We ran transition-state theory on optB88-vdW//r2SCAN+rVV10 on the reaction [C6H6N]* + HfCp(OMe)3 → OMe* + [C6H6N]Hf(C5H5)(OMe)2 (HfCp(OMe)3 = (cyclopentadienyl)trimethoxohafnium) at a full inhibitor layer of aniline (bound by aniline + OH* → C6H6N* + H2O; 4.2 per nm²) on a-HfO2 with an OH site density of 6.7 sites/nm² (in-plane cell area 1.19 nm², pressure of the gas 10 Pa) (remark: not checked against measurements; one patch of a glass that a learned potential made; with estimated vibrations) and found that its lg(r_net / s⁻¹) per site, competing pathways excluded, T = 150 °C is -16.8, its lg(r_net / s⁻¹) per site, competing pathways excluded, T = 250 °C is -14.9 and its lg(r_net / s⁻¹) per site, competing pathways excluded, T = 350 °C is -13.6.